Simulation summary

According to GGA-PBEsol, Mo1 V7 in I4/mmm, no. 139 has a bulk modulus B0 of 207 GPa. According to PET-OMAD-S+D3(BJ) (machine-learned potential), Ge1 I6 Sr2 in R-3m, no. 166 has a bulk modulus B0 of 17 GPa.